{"formula": "rhombohedral La1 Rb1 S2", "sg": "R-3m", "xc": "LDA", "mean electron effective mass [electron masses]": 0.67}
{"formula": "triclinic C14H16Cl2N2O6", "sg": "P-1", "xc": "rVV10", "calculated band gap [eV]": 1.4}
{"formula": "monoclinic Ga1 In2 Se2 Te1", "sg": "Cm", "case": "-3% strain along [100], no Poisson relaxation", "xc": "HSE06+D3", "calculated smallest direct gap [eV]": 1.467}
{"formula": "Pd5Cu", "sg": "P4/mmm", "xc": "PBEsol", "volume [Å³ per atom]": 14}